First-principles data

Fm-3m MgO(100) on P42/mnm MnO2(100) | r²SCAN+rVV10 | interfacial work of separation: 0.847 J/m² | shortest film–substrate distance: 2.15 angstrom | dipole-induced potential shift at the interface: -1.63 eV
Pnma TiSi(210) on P-3m1 PtSe2(0001), fit 2 | r²SCAN+rVV10 | interfacial work of separation: 0.796 J/m² | shortest film–substrate distance: 2.44 angstrom | contact potential difference (CPD): -0.461 eV
R3m InSe(0001) on Ama2 Sr2SnS4(100), fit 2 | r²SCAN+rVV10 | interfacial work of separation: 0.248 J/m² | shortest film–substrate distance: 3.10 angstrom | dipole-induced potential shift at the interface: 0.309 eV
pyrite-type PdAs2(100)/tetragonal LaOF(001), coincidence cell 3 | r²SCAN+rVV10 (remark: this method failed a lab check: work of separation) | interfacial work of separation: 0.706 J/m²
tetragonal AgIn5Se8(001)/fluorite-type HgF2(110) | r²SCAN+rVV10 | interfacial work of separation: 0.613 J/m² | shortest film–substrate distance: 2.10 angstrom | dipole-induced potential shift at the interface: -0.411 eV
orthorhombic RuP2(101)/orthorhombic Pb2OClF(010) | r²SCAN+rVV10 | interfacial work of separation: 0.672 J/m² | shortest film–substrate distance: 2.50 angstrom | dipole-induced potential shift at the interface: 0.109 eV
trigonal Te(10-10)/hexagonal SrAs(10-10) | r²SCAN+rVV10 | interfacial work of separation: 0.944 J/m² | shortest film–substrate distance: 2.61 angstrom | dipole-induced potential shift at the interface: 1.59 eV
I41/amd Sn(100) on I4/mmm Sr4As2O(001), fit 2 | r²SCAN+rVV10 (remark: this method failed a lab check: work of separation) | interfacial work of separation: 0.867 J/m²
hexagonal Ti(0001)/hexagonal Ti5Si3(10-10) | r²SCAN+rVV10 | interfacial work of separation: 4.31 J/m² | shortest film–substrate distance: 2.52 angstrom | contact potential difference (CPD): 0.994 eV
fcc Ag(111)/monoclinic BaTi2O5(001) | r²SCAN+rVV10 (remark: this method failed a lab check: work of separation) | interfacial work of separation: 0.421 J/m²
fcc Al(100)/tetragonal InPS4(100) | r²SCAN+rVV10 (remark: this method failed a lab check: work of separation) | interfacial work of separation: 0.778 J/m²
tetragonal NbPd3(001)/hexagonal Al5C3N(0001) | r²SCAN+rVV10 (remark: this method failed a lab check: work of separation) | interfacial work of separation: 2.65 J/m²
rhombohedral RbYS2(10-14)/cubic BaSnO3(110) | r²SCAN+rVV10 | interfacial work of separation: 0.816 J/m² | shortest film–substrate distance: 2.25 angstrom | dipole-induced potential shift at the interface: -0.155 eV
hexagonal Ti(10-11)/orthorhombic MgB7(001) | r²SCAN+rVV10 (remark: this method failed a lab check: work of separation) | interfacial work of separation: 4.24 J/m²
cubic Sc2O3(100)/triclinic Ca2V2O7(100) | r²SCAN+rVV10 | interfacial work of separation: 1.44 J/m² | shortest film–substrate distance: 1.82 angstrom | dipole-induced potential shift at the interface: -0.622 eV
interface between Ni(001) and PbWO4(101) (scheelite structure) | r²SCAN+rVV10 (remark: this method failed a lab check: a work of adhesion's change between two substrates) | interfacial work of separation: 1.02 J/m² | work of adhesion (limited to the metal's work of cohesion): 1.02 J/m² | equilibrium wetting angle θeq: 131 deg
cubic Xe(110)/monoclinic SrBi2O4(100) | r²SCAN+rVV10 | interfacial work of separation: 0.156 J/m² | shortest film–substrate distance: 3.69 angstrom | dipole-induced potential shift at the interface: -0.0336 eV
cubic BaF2(110)/tetragonal SnO2(110) | r²SCAN+rVV10 | interfacial work of separation: 1.09 J/m² | shortest film–substrate distance: 2.03 angstrom | dipole-induced potential shift at the interface: -3.11 eV
orthorhombic SrSn(001)/tetragonal CuAl2(101) | r²SCAN+rVV10 | interfacial work of separation: 1.41 J/m² | shortest film–substrate distance: 2.70 angstrom | contact potential difference (CPD): -1.22 eV
β′-NbRu(110)/orthorhombic IrSi(101) | r²SCAN+rVV10 | interfacial work of separation: 4.75 J/m² | shortest film–substrate distance: 2.42 angstrom | contact potential difference (CPD): -1.02 eV
tetragonal ZnGa2Se4(100)/hexagonal ZnO(11-20) | r²SCAN+rVV10 | interfacial work of separation: 0.372 J/m² | shortest film–substrate distance: 2.60 angstrom | dipole-induced potential shift at the interface: -0.921 eV
interface between Pb(001) and HfO2(111) (baddeleyite structure) | r²SCAN+rVV10 (remark: this method failed a lab check: a work of adhesion's change between two substrates) | interfacial work of separation: 0.380 J/m² | work of adhesion (limited to the metal's work of cohesion): 0.385 J/m² | equilibrium wetting angle θeq: 100 deg
tetragonal Ba2PbO4(001)/cubic Ge(100) | r²SCAN+rVV10 | interfacial work of separation: 1.34 J/m² | shortest film–substrate distance: 1.78 angstrom | dipole-induced potential shift at the interface: -2.20 eV
cubic DyH2(110)/cubic ScB12(110) | r²SCAN+rVV10 | interfacial work of separation: 3.39 J/m² | shortest film–substrate distance: 1.28 angstrom | contact potential difference (CPD): -2.08 eV